Simulation summary

We ran r2SCAN+rVV10 on a BaAgSb(0001) (P6₃/mmc)/NdBO₃(100) (Pnma) junction and found that its separation work is 0.780 J/m^2, its shortest film–substrate distance is 2.56 Å and its interface dipole potential is -1.24 eV.

When a ScAlO₃(100) (Pnma)/CdS(110) (F-43m) junction is calculated with r2SCAN+rVV10, the separation work is 0.661 J/m^2, the shortest film–substrate distance is 2.18 Å and the interface dipole potential is -0.620 eV.

When a GaGeTe(0001) (R-3m)/La₂O₃(0001) (P-3m1) junction, fit 3 is calculated with r2SCAN+rVV10, the separation work is 0.298 J/m^2, the shortest film–substrate distance is 3.33 Å and the interface dipole potential is -0.0268 eV.

When Pmc21 AlGaN2(100) [wurtzite (11-20)] on C2/c Nb2O5(100) is calculated with r2SCAN+rVV10, the separation work is 2.67 J/m^2, the shortest film–substrate distance is 1.81 Å and the interface dipole potential is -1.14 eV.

When a BeSe(110) (F-43m)/OsP₂(010) (Pnnm) junction is calculated with r2SCAN+rVV10, the separation work is 1.59 J/m^2, the shortest film–substrate distance is 2.15 Å and the interface dipole potential is 0.109 eV.

We ran r2SCAN+rVV10 on P-3m1 MgO2H2(0001) on Pn-3m SiC2N4(111) and found that its separation work is 0.585 J/m^2, its shortest film–substrate distance is 1.66 Å and its interface dipole potential is -2.86 eV.

When a Sr₂SnS₄(010) (Ama2)/MgTiO₃(10-14) (R-3) junction is calculated with r2SCAN+rVV10, the separation work is 0.750 J/m^2, the shortest film–substrate distance is 2.37 Å and the interface dipole potential is -0.482 eV.

When a RuGa₂(010) (Fddd)/Ca₃BN₃(110) (P4/mmm) junction is calculated with r2SCAN+rVV10, the separation work is 1.49 J/m^2, the shortest film–substrate distance is 1.94 Å and the interface dipole potential is 2.46 eV.

When I-42d CuAlS2(110) on Cc Cu2SiS3(010) is calculated with r2SCAN+rVV10, the separation work is 1.47 J/m^2, the shortest film–substrate distance is 2.20 Å and the interface dipole potential is -0.403 eV.

We ran r2SCAN+rVV10 on a SnO₂(100) (P4₂/mnm)/TeO₃(10-11) (R-3c) junction and found that its separation work is 2.20 J/m^2, its shortest film–substrate distance is 1.99 Å and its interface dipole potential is -1.21 eV.

When a Ti(10-10) (P6₃/mmc)/Ag₂SiO₃(011) (P2₁2₁2₁) junction is calculated with r2SCAN+rVV10 (remark: this method failed a lab check: work of separation), the separation work is 3.59 J/m^2.

When a Pt₂Si(100) (I4/mmm)/CaS(100) (Fm-3m) junction is calculated with r2SCAN+rVV10 (remark: this method failed a lab check: work of separation), the separation work is 1.02 J/m^2.

We ran r2SCAN+rVV10 on P3121 AlPO4(0001) on R-3c IrF3(0001) and found that its separation work is 2.80 J/m^2, its shortest film–substrate distance is 1.76 Å and its interface dipole potential is 0.557 eV.

When P42/mnm ZnF2(100) on P63/mmc GaS(0001) is calculated with r2SCAN+rVV10, the separation work is 0.251 J/m^2, the shortest film–substrate distance is 3.03 Å and the interface dipole potential is 0.441 eV.

We ran r2SCAN+rVV10 on a LiH(100) (Fm-3m)/LaCuO₂(01-12) (R-3m) junction and found that its separation work is 0.538 J/m^2, its shortest film–substrate distance is 2.00 Å and its interface dipole potential is 0.223 eV.

We ran r2SCAN+rVV10 on Fm-3m RbF(100) on Fm-3m Na2S(111) and found that its separation work is 0.405 J/m^2, its shortest film–substrate distance is 2.27 Å and its interface dipole potential is -1.23 eV.

When a NdMg₂(111) (Fd-3m)/K₃Sb(10-10) (P6₃/mmc) junction, fit 2 is calculated with r2SCAN+rVV10 (remark: this method failed a lab check: work of separation), the separation work is 0.730 J/m^2.

We ran r2SCAN+rVV10 on a Pt(111) (Fm-3m)/Ni₃C(01-12) (R-3c) junction and found that its separation work is 4.28 J/m^2, its shortest film–substrate distance is 2.42 Å and its contact potential difference Φ(Pt) − Φ(Ni₃C) is 1.22 eV.

When the interface between V(110) and baddeleyite-type ZrO₂(111) is calculated with r2SCAN+rVV10 (remark: this method failed a lab check: a work of adhesion's change between two substrates), the ideal work of separation (W_sep) is 2.49 J/m^2, the effective work of adhesion min(W_sep, 2γ_metal) is 2.49 J/m^2 and the contact angle is 98.6 °.

We ran r2SCAN+rVV10 on a ZnS(100) (F-43m)/Ge₂ON₂(110) (Cmc2₁) junction and found that its separation work is 1.93 J/m^2, its shortest film–substrate distance is 1.95 Å and its interface dipole potential is -0.541 eV.

We ran r2SCAN+rVV10 on a RuAl(100) (Pm-3m)/ThOS(001) (P4/nmm) junction (remark: this method failed a lab check: work of separation) and found that its separation work is 2.58 J/m^2.

When a RuO₂(100) (P4₂/mnm)/MoO₂(10-1) (P2₁/c) junction is calculated with r2SCAN+rVV10, the separation work is 2.84 J/m^2, the shortest film–substrate distance is 1.87 Å and the contact potential difference Φ(RuO₂) − Φ(MoO₂) is 0.961 eV.

When an Al₂O₃(0001) (R-3c)/ZnTe(110) (F-43m) junction is calculated with r2SCAN+rVV10, the separation work is 0.460 J/m^2, the shortest film–substrate distance is 2.00 Å and the interface dipole potential is -0.213 eV.

When Fm-3m KF(100) on P-43m Cu3TaS4(110), fit 2 is calculated with r2SCAN+rVV10, the separation work is 0.469 J/m^2, the shortest film–substrate distance is 1.93 Å and the interface dipole potential is -2.03 eV.